The (010) facet of Ca2Cu2Si (C2/c) (t_film = 11.0 Å) was studied in r2SCAN, where its surface energy equals 0.91 J/m2.
The (010) surface of Mn2Al3Si2 (Cm) (4.5 Å film) was studied in SevenNet-0 (machine-learned potential) (remark: doubtful: the cells may differ in a second way, such as a distortion that only some of them made, so their differences needn't come from the stated change), where its surface energy equals 1.45 J/m2.
Within MACE-MPA-0 (machine-learned potential), the (100) surface of Ti2ZnSn (I4/mmm) (4.0 Å film) is found to have a surface energy of 1.27 J/m2.
The (11-20) facet of Cs3RbNa2As2 (P3m1) (t_film = 13.5 Å) was studied in MS-B86bl (remark: doubtful: it includes the strain energy of another functional's geometry), where its surface energy equals 0.20 J/m2.
Within PBEsol, the (110) facet of MnPt3Cu (Cmcm) (t_film = 7.6 Å) (remark: not the ground state) is found to have a surface energy of 2.40 J/m2.
The (11-20) surface of CdZn3S4 (R3m) (7.7 Å film) was studied in HSE06, where its surface energy equals 0.37 J/m2.
The (100) facet of LaNiRhSn2 (P4/nmm) (t_film = 6.6 Å) was studied in HSE06 (remark: doubtful: it includes the strain energy of another functional's geometry), where its surface energy equals 1.28 J/m2.
The (001) facet of RbAuCdS2 (Pcca) (t_film = 3.5 Å) was studied in vdW-DF3-opt1 (remark: doubtful: it includes the strain energy of another functional's geometry), where its surface energy equals 0.37 J/m2.
The (010) facet of Ga2AlBAs4 (Cm) (t_film = 5.7 Å) was studied in PET-OMat-S (machine-learned potential), where its surface energy equals 0.60 J/m2.
Within r2SCAN, the (111) facet of NbW (Fd-3m) (t_film = 11.1 Å) is found to have a surface energy of 3.10 J/m2.
The (001) facet of Fe2Ni (Cmcm) (t_film = 8.5 Å) was studied in PET-OMat-S (machine-learned potential), where its surface energy equals 2.41 J/m2.
The (101) facet of V3B2 (P4/mbm) (t_film = 5.3 Å) was studied in PET-MAD-S 1.6 (machine-learned potential), where its surface energy equals 4.10 J/m2.